gas-phase ion-pair formation e⁻ + GeMe3(tBu) → GeMe3⁻ + tBu⁺ + e⁻ by PBE0-D3(BJ)//ωB97X-D3(BJ) (remark: not checked against measurements) -> thermochemical threshold at 0 K 8.54 eV